A (001) slab of Hg(UO2)2(SeO4)3 (P-1, triclinic) was studied in band alignment in G0W0 (on r2SCAN's bands) (remark: from the mean of two faces 0.6 eV apart), where its ionisation energy by G0W0 equals 9.37 eV and its electron affinity by G0W0 equals 4.16 eV.
Within G0W0@r2SCAN, with the vacuum from r2SCAN, a (11-20) slab of SrTh2(CN2)2N2 (R-3m, rhombohedral) is found to have an ionisation energy by G0W0 of 3.81 eV and an electron affinity by G0W0 of 0.75 eV.
The (001) surface of RbPb2I5 (I4/mcm) (against: water) was studied in band alignment in G0W0 (on r2SCAN's bands) (remark: about 1.4 eV more on a face of like energy), where its ionisation energy by G0W0 equals 6.25 eV, its electron affinity by G0W0 equals 2.94 eV and its margin for making oxygen at pH 7 by G0W0 equals 1.00 eV.
A (0001) slab of lithium hexafluoroniobate (R-3, rhombohedral) was studied in band alignment in G0W0 (on r2SCAN's bands), where its ionisation energy by G0W0 equals 13.21 eV and its electron affinity by G0W0 at the most stable face equals 3.43 eV.
A (010) slab of Cd5(SH)S4Cl (Pmn21, orthorhombic) was studied in band alignment in G0W0 (on r2SCAN's bands) (remark: about 1.0 eV more on a face of like energy), where its ionisation energy by G0W0 equals 7.18 eV and its electron affinity by G0W0 at the most stable face equals 4.37 eV.
A (101) slab of chalcopyrite lithium aluminum telluride (against: water) was studied in band alignment in G0W0 (on r2SCAN's bands) (remark: from the mean of two faces 0.9 eV apart; about 0.3 eV more on a face of like energy), where its ionisation energy by G0W0 equals 6.60 eV, its electron affinity by G0W0 equals 2.86 eV and its margin for making oxygen at pH 7 by G0W0 equals 1.35 eV.
Within band alignment in G0W0 (on r2SCAN's bands), the (0001) surface of Ge3N4 (P31c) (remark: about 0.3 eV less on a face of like energy) is found to have an ionisation energy by G0W0 of 8.02 eV and an electron affinity by G0W0 at the most stable face of 3.87 eV.
Within band alignment in G0W0 (on r2SCAN's bands), the (101) surface of NaAlTe2 (I-42d) (against: water) (remark: from the mean of two faces 0.4 eV apart; about 0.4 eV less on a face of like energy) is found to have an ionisation energy by G0W0 of 6.68 eV, an electron affinity by G0W0 of 2.92 eV and a margin for making oxygen at pH 7 by G0W0 of 1.43 eV.
Within band alignment in G0W0 (on r2SCAN's bands), a (110) slab of Be2SnSiAs4 (I-4, tetragonal) is found to have an ionisation energy by G0W0 of 5.89 eV and an electron affinity by G0W0 at the most stable face of 4.36 eV.
A (100) slab of Pt4Br7F9 (P1, triclinic) was studied in band alignment in G0W0 (on r2SCAN's bands) (remark: from the mean of two unlike faces), where its ionisation energy by G0W0 equals 9.11 eV and its electron affinity by G0W0 at the most stable face equals 6.14 eV.
Within band alignment in G0W0 (on r2SCAN's bands), a (100) slab of Li2SnTeO6 (Pnn2, orthorhombic) is found to have an ionisation energy by G0W0 of 9.63 eV and an electron affinity by G0W0 of 4.51 eV.
Within band alignment in G0W0 (on r2SCAN's bands), a (010) slab of Zn3IO5F3 (Cmmm, orthorhombic) is found to have an ionisation energy by G0W0 of 9.62 eV and an electron affinity by G0W0 at the most stable face of 6.65 eV.
Within band alignment in G0W0 (on r2SCAN's bands), a (001) slab of BaSr(TeO3)2 (P21, monoclinic) is found to have an ionisation energy by G0W0 of 6.92 eV and an electron affinity by G0W0 of 0.94 eV.
A (0001) slab of Ta4V2Re4O29 (R32, rhombohedral) was studied in band alignment in G0W0 (on r2SCAN's bands) (remark: the crystal distorts in a learned potential), where its ionisation energy by G0W0 equals 9.79 eV and its electron affinity by G0W0 at the most stable face equals 7.58 eV.
A (0001) slab of CsK3Ba8O10 (P-3m1, trigonal) was studied in band alignment in G0W0 (on r2SCAN's bands), where its ionisation energy by G0W0 equals 2.34 eV and its electron affinity by G0W0 at the most stable face equals -0.19 eV.
A (001) slab of GaV(P2O7)2 (P21, monoclinic) was studied in band alignment in G0W0 (on r2SCAN's bands), where its ionisation energy by G0W0 equals 10.66 eV and its electron affinity by G0W0 at the most stable face equals 7.37 eV.
Within band alignment in G0W0 (on r2SCAN's bands), a (010) slab of CsKSe2 (Pmc21, orthorhombic) is found to have an ionisation energy by G0W0 of 3.68 eV and an electron affinity by G0W0 at the most stable face of 0.62 eV.
The (001) surface of Cr2Sn3O8(P2O7)2 (P-1) was studied in band alignment in G0W0 (on r2SCAN's bands), where its ionisation energy by G0W0 equals 10.07 eV and its electron affinity by G0W0 at the most stable face equals 5.34 eV.
A (2-1-12) slab of HoAlTeO6 (P312, trigonal) was studied in band alignment in G0W0 (on r2SCAN's bands) (remark: 4f levels left out), where its ionisation energy by G0W0 equals 9.70 eV and its electron affinity by G0W0 at the most stable face equals 3.23 eV.
Within band alignment in G0W0 (on r2SCAN's bands), a (010) slab of SbO(AsO4) (P212121, orthorhombic) is found to have an ionisation energy by G0W0 of 11.34 eV and an electron affinity by G0W0 of 6.30 eV.
Within band alignment in G0W0 (on r2SCAN's bands), a (010) slab of InNbMoO7 (Pca21, orthorhombic) is found to have an ionisation energy by G0W0 of 9.91 eV and an electron affinity by G0W0 at the most stable face of 5.82 eV.
The (001) surface of Ga5TiO9F (C2/m) was studied in band alignment in G0W0 (on r2SCAN's bands), where its ionisation energy by G0W0 equals 11.29 eV and its electron affinity by G0W0 at the most stable face equals 6.34 eV.
A (001) slab of NaPtAsS2 (P21, monoclinic) (against: InP) was studied in band alignment in G0W0 (on r2SCAN's bands), where its ionisation energy by G0W0 equals 5.33 eV, its electron affinity by G0W0 equals 2.67 eV, its barrier for electrons from InP by G0W0 at the most stable face equals 1.86 eV, its barrier for holes from InP by G0W0 at the most stable face equals -0.65 eV and its limiting barrier from InP by G0W0 equals -0.65 eV.
Within band alignment in G0W0 (on r2SCAN's bands), a (001) slab of V2W2MoO14 (P1, triclinic) is found to have an ionisation energy by G0W0 of 9.77 eV and an electron affinity by G0W0 at the most stable face of 6.69 eV.